First-principles data

Q: What does PBEsol give for HfSc2BaO6 in Pmc2_1?
A: The formation energy from the elements is -3.4 eV per atom.

Task: estimate the BLYP result for Hf2TaWSi2 in Pmn21 (remark: doubtful: it includes the strain energy of another functional's geometry).
Answer: formation energy from the elements -0.5 eV per atom

Task: estimate the PET-MAD-S 1.6 (machine-learned potential) result for Mg2B in P-3m1.
Answer: formation energy from the elements -0.1 eV per atom

Q: What does PBEsol give for AlNiRu2TiSi in I4mm?
A: The formation energy from the elements is -0.7 eV per atom.

Q: What does HSE06 give for ScAg8Zn2 in C2/m (remark: doubtful: it includes the strain energy of another functional's geometry)?
A: The formation energy from the elements is -0.1 eV per atom.

Task: estimate the LDA result for CdZn4Se2Te3 in R3m (remark: doubtful: it includes the strain energy of another functional's geometry).
Answer: formation energy from the elements -0.5 eV per atom

Task: estimate the r²SCAN+SOC result for PtAg2 in P2/m (remark: doubtful: it includes the strain energy of another functional's geometry).
Answer: formation energy from the elements 0.0 eV per atom

Task: estimate the HSE06 result for PtRhGe in F-43m (remark: doubtful: it includes the strain energy of another functional's geometry).
Answer: formation energy from the elements -0.7 eV per atom

Task: estimate the PET-OMat-S (machine-learned potential) result for Cu2Pt3Fe4 in C2/m.
Answer: formation energy from the elements -0.1 eV per atom

Task: estimate the r²SCAN+rVV10 result for WMoTa2S8 in Pmm2.
Answer: formation energy from the elements -1.1 eV per atom

Task: estimate the rev-vdW-DF2 result for AlZnCuPd in F-43m (remark: doubtful: it includes the strain energy of another functional's geometry).
Answer: formation energy from the elements -0.4 eV per atom

Task: estimate the PBEsol result for PdCoFeMn in P4mm.
Answer: formation energy from the elements 0.1 eV per atom